Y$_{3}$Al$_{3}$Cr$_{2}$O$_{12}$ (Ia$\bar{3}$d, #230), at 300 K | r²SCAN+U | ω at 50% κ$_{ph}$ accumulation 61 1/cm | ω at 90% κ$_{ph}$ accumulation 146 1/cm
amorphous O$_{60}$La$_{20}$Al$_{20}$, interstitial gold, mean over sites | hybrid DFT (HSE06) (remark: this method failed its lab check; a learned potential made the glass) | (-/+) transition level above the valence band 3.06 eV | (-/+) transition level below the conduction band 2.21 eV
Ra$_{2}$In$_{2}$O$_{5}$ (Ima2, #46), interstitial indium, in the growth that favours it most | r²SCAN with HSE06 band edges (remark: further charges may be stable) | E$_{form}$ (E$_{F}$ at midgap) 0.29 eV
Fe$_{2}$Pd$_{8}$Bi (C2/m, #12) | r²SCAN + spin-orbit coupling | Fe orbital magnetic moment (spin quantization axis along b) 0.049 μB | Fe orbital moment for magnetization along [1 0 $\bar{4}$] 0.053 μB
Ti2Fe3Ir (P63/mmc) | r²SCAN + spin-orbit coupling | magnetic anisotropy constant K 0.98 MJ/m³ | MAE 0.17 meV per magnetic atom | anisotropy field 3.3 T | κ (magnetic hardness) 1.49 | BH_max limit 111 kJ/m³
Fe$_{2}$Pd$_{2}$Au (C2/m, #12) | r²SCAN + spin-orbit coupling | orbital moment of Fe with magnetisation in the [1 0 0.44] direction 0.051 μB | orbital moment of Pd with magnetisation in the [1 0 0.44] direction 0.030 μB | orbital moment of Au with magnetisation in the [1 0 0.44] direction 0.031 μB | Fe orbital magnetic moment (spin quantization axis along b) 0.046 μB | Pd orbital magnetic moment (spin quantization axis along b) 0.029 μB
O3-type NaCrS2 (R-3m) | r²SCAN + spin-orbit coupling | Cr orbital moment for magnetization along the c axis -0.016 μB | Cr orbital moment for magnetization along the a axis -0.017 μB
HgTaI$_{6}$ (C2/m, #12) | r²SCAN+rVV10 shifted to the HSE06 gap | index of refraction at 589 nm 2.26